Computed values

TiAl3 (I4/mmm, No. 139), Ir_Ti defect, rich limits set by the pure elements or spontaneous vacancies, ignoring other compounds; r2SCAN meta-GGA (remark: not checked against measurements); dissolution energy of Ir from bulk Ir (Ti-rich): 0.13 eV; dissolution energy of Ir from bulk Ir (Al-rich): -1.61 eV
bixbyite In2O3, Be_In defect, on the In site with 6 O neighbours at a mean 2.19 Å, net spin 1 μB at charge 0 and 0 μB at charge -1; HSE06 hybrid DFT (remark: the same atoms are lower as another defect); mass-weighted displacement ΔQ between charge states 0 and -1: 2.94 amu^½ Å; peak atomic displacement for the 0/-1 charge-state pair: 0.16 Å
amorphous SiO2 with 4.1 OH groups per square nanometer, reaction O-H* + O-Ru(EtCp)* → (O)2Ru* + EtCpH (later ligand exchange; following O-H* + Ru(EtCp)(dmpd) → O-Ru(EtCp)* + Hdmpd; the grafted Ru is bonded to one O and one OH of the surface; dmpd = 2,4-dimethylpentadienyl), 1.45 nm² cell; ωB97M-V//r²SCAN+rVV10 (remark: not checked against measurements; may be largely strain; one patch of a glass that a learned potential made); overall reaction energy, products separated: 3.93 eV; pre-desorption reaction energy (to adsorbed products): 0.96 eV; desorption energy of the gaseous product: 2.98 eV
substitutional H on an O site (H_O) in low-density amorphous InGaZnO4 (5.53 g/cm³); HSE06 hybrid DFT (remark: a learned potential made the glass; not checked against measurements; leaves out levels buried in the valence band; some of its traps are shallow in r2SCAN, and may ionise in a larger cell); standard deviation among sites of the filled Kohn-Sham defect level, charge state -1: 0.40 eV
H atom transfer from adsorbed CH2CH to the Si-terminated C54-TiSi2(111) surface, leaving CH2C*; rev-vdW-DF2 (remark: this method missed its lab check); energy barrier for the surface reaction from the adsorbed initial state: 1.13 eV
Mo3Si (Pm-3n), Mo on Si's site paired with one Si vacancy; r2SCAN meta-GGA (remark: not checked against measurements); E_bind for Si vacancy and Mo on Si's site (positive means attraction): 0.01 eV
4H-SiC, C_Si-P_Si pair, 4H polytype, charge +1, C1 symmetry, atom: the defect's P, with 4 C as neighbours; r2SCAN meta-GGA; largest eigenvalue of the on-site force-constant matrix (all other atoms held fixed): 30.7 eV/Å²; self-force constant along the middle principal axis with the rest of the lattice frozen: 29.8 eV/Å²; on-site force constant along the softest direction (all other atoms fixed): 26.4 eV/Å²
AlS/α-In2Se3 heterostructure (GaSe-type monolayer on polar monolayer), 2×2 on √3×√3 cells, rotated by 30°, the polar layer strained to fit, the polar layer's dipole away from GaSe-type AlS, which lies on its sixfold side; optB86b-vdW (remark: not checked against measurements); VBM energy with the top-side vacuum level set to zero: -6.227 eV; CBM vs. vacuum (top surface): -5.609 eV
Sn_3/ML-WSe2 (ML = monolayer), unreacted with the surface; r²SCAN+rVV10 (remark: this method missed its lab check); energy of the heaped or upright form less the flat-lying form: 0.19 eV
(001) surface of hydroxylated monoclinic HfO2, 7.6 bridging OH groups per nm², following adsorption of 0.9 HF per nm², 1.05 nm² cell; rev-vdW-DF2//r²SCAN+rVV10; vacuum level offset between the modified and unmodified surfaces (modified minus unmodified), referenced to the bulk-like region of the slab: -0.27 eV
the gas-phase dissociative ionization e⁻ + InCl(OiPr) → In(OiPr) + Cl⁺ + 2 e⁻; CCSD(T)//ωB97X-D3(BJ) (remark: not checked against measurements); thermodynamic energy threshold E_thr at 0 K: 14.85 eV
OH/NH-terminated β-Si3N4(0001) (6.0/6.0 per nm²) after swapping 6.0 OH per nm² for F, 1.50 nm² cell; r²SCAN+rVV10 (remark: the starting surface has a lower form); mean net atomic charge (Bader) of added F with 1 Si neighbours: -0.88 e; d_F-Si (avg.), added F bound to 1 Si: 1.594 Å
splitting of adsorbed SiBr2I2 into adsorbed SiBrI2 and one bromine adatom on the silicon-terminated (210) face of TiSi (axis lengths b < c < a); RPBE//rev-vdW-DF2 (remark: not checked against measurements; an adsorbate has partly split); reaction energy at infinite separation of the adsorbed species: -0.97 eV
bare Co(0001), ordered monolayer of the phosphonic acid C4H11O3P (R-PO(OH)2 → RPO3* + H2, R = butyl); BEEF-vdW on rev-vdW-DF2 geometries (remark: this kind of calculation missed its lab check); most stable coverage by energy per molecule (among 3.17, 3.81 and 4.76): 4.76 molecules/nm²
zinc-blende InSb, F_i defect; r²SCAN+rVV10; Bader charge on F for defect charge state q = -1: -0.86 e
clean (111) surface of iridium, Si atom (in C3H9Si; bonded to 3 C, and to Ir of the surface) of reacted SiHMe3 (split into C3H9Si (on Ir) and H (on Ir)), coverage 0.98 per nm²; r²SCAN ΔSCF on r²SCAN+rVV10 geometries (remark: not checked against measurements; other products may be lower); core-level Si 2p3/2 binding-energy shift (relative to Si bonded to H and 3 C in gaseous SiHMe3, after adding the adsorbate-free surface's work function): -1.43 eV; initial-state part of the Si 2p3/2 shift (relative to Si bonded to H and 3 C in gaseous SiHMe3, after adding the adsorbate-free surface's work function): 1.18 eV; final-state (screening) part of the Si 2p3/2 shift (relative to Si bonded to H and 3 C in gaseous SiHMe3, after adding the adsorbate-free surface's work function): -2.61 eV
gaseous i-Si4H10, name: isotetrasilane; ωB97M-V without VV10//ωB97X-D3(BJ); dipole moment: 0.21 D
the reaction CH3C(CH2)CH3* → CH3C(CH2)CH2* + H* on W(110); optB88-vdW//rev-vdW-DF2 (remark: the same calculation in rev-vdW-DF2 missed its lab check); energy barrier for the surface reaction from the adsorbed initial state: 0.57 eV; apparent activation energy relative to the gas-phase reactant: -1.01 eV
cubic zinc-blende GaN with 33.3% of the cations substituted by Mg and 16.7% by Ta, stress-free, one quasi-random Ga24Mg16Ta8N48 cell; r²SCAN+rVV10; effective coordination number of nitrogen: 3.8; average bond length lav of N: 1.982 Å
gas-phase dissociative electron attachment e⁻ + InMe(NHMe) → InMe + NHMe⁻; CCSD(T)//ωB97X-D3(BJ) (remark: not checked against measurements); thermodynamic energy threshold E_thr at 0 K: 0.87 eV
IrAl (Pm-3m, No. 221), Ru_Al at the (110) APB, with a shift of 1/2[1-11], after sliding sideways from the ideal structure; RPBE on r²SCAN geometries (remark: not checked against measurements; the guest's magnetic state differs between sites); segregation energy at the site closest to the fault plane (negative = bound): -0.575 eV
3-atom Ag cluster on θ-TaN(0001) with a full layer of NH in the sites of the next N, lowest form found, unreacted with the surface; RPBE (remark: the same calculation in r2SCAN+rVV10 missed its lab check; an idealized termination); energy per atom to break the cluster up completely into isolated adatoms on the surface: 0.70 eV; reaction energy for cluster(N) → cluster(N−1) + isolated adatom, all adsorbed: 0.81 eV; formation energy per atom relative to the bulk metal: 1.14 eV; per-atom atomisation energy of the adsorbed cluster into gas-phase atoms, leaving the clean slab: 0.88 eV
gaseous Ti(NEtMe)2⁺, doublet, rearranged, cation of: bis(ethylmethylamido)titanium; ωB97X-D3(BJ); Hirshfeld charge on Ti: 0.59 e; Ti Hirshfeld spin population: 1.00
loss of H⁻ from InH3(NH3) on gas-phase electron attachment to leave neutral InH2(NH3); ωB97M-V//ωB97X-D3(BJ) (remark: not checked against measurements); thermodynamic energy threshold E_thr at 0 K: 2.43 eV